Simulation summary

compound & symmetry & system & method & fundamental gap from single-shot GW on top of r²SCAN [eV] & smallest same-spin direct gap from G0W0 on top of r²SCAN [eV] & spin splitting of the conduction band edge (r2SCAN+G0W0) [eV] & VBM spin splitting from G0W0 with an r2SCAN starting point [eV] \\
\hline
rutile FeF2 & P42/mnm & start: r²SCAN & G0W0@r²SCAN & 4.08 & 4.32 & 0.00 & 0.00 \\
ilmenite CoMnO$_{3}$ & - & start: r²SCAN & G0W0@r²SCAN & 0.99 & 1.02 & 0.31 & 1.10 \\
Cr1 O6 Rh2 V1 & R3 & start: r²SCAN & G0W0@r²SCAN & 1.25 & 1.28 & 0.19 & 1.12 \\